Calculated properties

We ran PET-MAD-S 1.6 (machine-learned potential) on Nb2W3Mo4 (P-3m1) (+1% biaxial strain in the (0001) plane) and found that its strain energy is 3.329 meV/atom and its average in-plane stress (σxx + σyy)/2 (tensile > 0) is 3.281 GPa.

We ran DFT (PBEsol) on CaSiO2S (P4mm) and found that its electron effective mass m* is 0.31 m_0.

When ZrO2 (P21/c) is measured, the formation enthalpy is -1097.5 kJ/mol (baddeleyite, 298.15 K). We ran HSE06 hybrid DFT on m-zirconium oxide (remark: doubtful: it includes the strain energy of another functional's geometry) and found that its ΔEf is -3.60 eV per atom.

When RhPt2Mg3 (P4/mmm) is calculated with MACE-MPA-0 (machine-learned potential), the mean atomic volume is 15.5 Å³ per atom.

We ran r2SCAN meta-GGA on ordered MgS0.5Te0.5 (I-42d) and found that its softest optical mode frequency at q = 0 (negative if unstable) is 72.72 cm^-1, its κl,avg (300 K) is 8.795 W/(m·K), its κph(300 K) perpendicular to the c axis is 8.899 W/(m·K), its c-axis κ_lat at room temperature is 8.587 W/(m·K) and its mean κ_lat of the monoisotopic crystal at room temperature is 9.158 W/(m·K).

We ran PBEsol+DMFT on C49 titanium disilicide (Cmcm) and found that its long-time d-shell moment in the paramagnet (maximum over sites) is 0.051 μ_B, its maximum instantaneous local moment of a d shell is 1.633 μ_B and its QP mass enhancement is 1.100.

We ran r2SCAN meta-GGA on Ag5H4F (R-3m) and found that its mean atomic volume is 11.2 Å³ per atom.

We ran DFT (PBEsol) on NbCu5 (F-43m) and found that its mean atomic volume is 12.5 Å³ per atom.